AlCp adsorbed on Al-terminated Al3Ti(110) by RPBE//rev-vdW-DF2 (remark: the same calculation in rev-vdW-DF2 missed its lab check) -> formation energy (against AlCp(g)) -1.30 eV, ΔEf (vs. Al(s), CH4(g), H2(g)) 5.92 eV